DFT results

| Formula | Space group | Case | Method | Magnetic-ion share of the DOS at whichever edge of that gap has the smaller share [%] |
|---|---|---|---|---|
| Mn$_{3}$Ti$_{3}$O$_{8}$ | P222$_{1}$ | - | PBEsol+DMFT at 600 K | 82 |
| La$_{2}$NiRhO$_{6}$ | P2$_{1}$/c | double counting: following, kelvin: 600 | PBEsol+DMFT at 600 K | 60 |
| MnNbI$_{6}$ | P$\bar{3}$1m | double counting: following, kelvin: 600 | PBEsol+DMFT at 600 K | 0.0 |
| Sr$_{7}$Mn$_{7}$O$_{19}$ | P2/m | double counting: following, kelvin: 600 | PBEsol+DMFT at 600 K | 38 |
| scheelite-type yttrium chromate(V) | - | double counting: following, kelvin: 600 | PBEsol+DMFT at 600 K | 0.0 |
| spinel mercury chromium sulfide | - | double counting: following, kelvin: 600 | PBEsol+DMFT at 600 K | 58 |
| ZnAl₄TcS₈ | Pmn2₁ | double counting: following, kelvin: 600 | PBEsol+DMFT at 600 K | 0.0 |
| KNa$_{2}$Ni$_{3}$O$_{6}$ | C2/m | double counting: following, kelvin: 600 | PBEsol+DMFT at 600 K | 49 |